Calculated properties

We ran r2SCAN on ZrPdB [Pmmm] and found that its formation energy is -0.9 eV per atom.
We ran r2SCAN on AuBa₂ [P4/nmm] and found that its formation energy is -0.5 eV per atom.
When Fe₂S₇Zr [Pmn2₁] is calculated with r2SCAN+rVV10, the formation energy is -0.8 eV per atom.
When AuCu₂Ge [Pmma] is calculated with r2SCAN, the formation energy is 0.0 eV per atom.
We ran HSE06 on HfO₄Zr [Cmmm] and found that its formation energy is -3.6 eV per atom.
We ran r2SCAN on Al₅N₃O₃ [Pmm2] and found that its formation energy is -2.3 eV per atom.
When SrMnGe [P4/nmm] is calculated with r2SCAN, the formation energy is -0.5 eV per atom.
When Au₂O₄Sn [Amm2] is calculated with r2SCAN+rVV10, the formation energy is -0.8 eV per atom.
We ran r2SCAN+rVV10 on Cd₄HgS₅ [I4̄] and found that its formation energy is -0.7 eV per atom.
When BiFeInTe₄ [P4/nmm] is calculated with r2SCAN+rVV10, the formation energy is -0.1 eV per atom.
When Ag₅S₄Ti [P2₁/c] is calculated with r2SCAN+rVV10, the formation energy is -0.5 eV per atom.
We ran r2SCAN on C₂Sr [P1̄] and found that its formation energy is -0.1 eV per atom. Experimentally, C2Sr (I4/mmm) has a formation enthalpy of -18 kcal/mol (298 K).
When Ca2TiVN4 [P4mm] is calculated with r2SCAN, the formation energy is -1.5 eV per atom.
When Ni₃O₁₁Sr₆ [Immm] is calculated with r2SCAN, the formation energy is -2.3 eV per atom.
When Al₂₀Fe₁₈Si [P2/m] is calculated with r2SCAN, the formation energy is -0.2 eV per atom.
When AlBGaN₃ [Cc] is calculated with r2SCAN, the formation energy is -1.1 eV per atom.
We ran r2SCAN+rVV10 on Ga₂ORuS₂ [Pc] and found that its formation energy is -0.9 eV per atom.
When O₅PtY₂ [C2/m] is calculated with r2SCAN, the formation energy is -2.7 eV per atom.
We ran r2SCAN+rVV10 on B₃La₂LuN₆ [P1̄] and found that its formation energy is -1.6 eV per atom.
We ran r2SCAN+U on MnCrBO4 [Pnma] and found that its formation energy is -2.4 eV per atom.
When BS₅SrW [P1̄] is calculated with r2SCAN, the formation energy is -1.1 eV per atom.
We ran r2SCAN on La₂O₅SrZn [Pnma] and found that its formation energy is -2.9 eV per atom.
When Ir₂O₆Pt [Pmn2₁] is calculated with r2SCAN, the formation energy is -0.8 eV per atom.
When Cr₃Cs₂Se₄ [Cm] is calculated with r2SCAN, the formation energy is -1.0 eV per atom.
When orthorhombic Gd₂O₅Ti is calculated with r2SCAN, the formation energy is -3.7 eV per atom.
When CoInF7 [Pnma] is calculated with r2SCAN+U+rVV10, the formation energy is -2.2 eV per atom.
We ran r2SCAN on Ag₂HfO₅Ti [Cmm2] and found that its formation energy is -2.4 eV per atom.
When NbO₄Rh [P2₁] is calculated with r2SCAN, the formation energy is -2.1 eV per atom.
When O₆Ru₃Ti [P1̄] is calculated with r2SCAN+U, the formation energy is -1.7 eV per atom.
We ran r2SCAN+U on Cr₂O₈P₂Zn [C2/c] and found that its formation energy is -2.2 eV per atom.
We ran r2SCAN+rVV10 on BrF5 [P-1] and found that its formation energy is -1.0 eV per atom.
When InN₂Sc [Pm] is calculated with r2SCAN, the formation energy is -1.0 eV per atom.